compound; method; remark; log10 of an upper bound on the high-pressure rate constant in s⁻¹ (200 °C); log10 of an upper bound on the high-pressure rate constant in s⁻¹ (300 °C); log10 of an upper bound on the high-pressure rate constant in s⁻¹ (400 °C)
gas-phase reaction GeH3Et → GeH2Et + H; a collision-limit estimate on CCSD(T)//PBE0-D3(BJ); not checked against measurements; -22.6; -15.7; -10.9
gas-phase reaction SeClI → SeCl + I; a collision-limit estimate on ωB97M(2)//PBE0-D3(BJ); "not checked against measurements; spin-orbit coupling is treated only roughly"; -1.9; 1.1; 3.2